Calculated properties

Within r²SCAN, the Σ77 (645)[11-2] symmetric tilt grain boundary in bcc Mo is found to have a shortest Mo-Mo contact of 2.40 angstrom.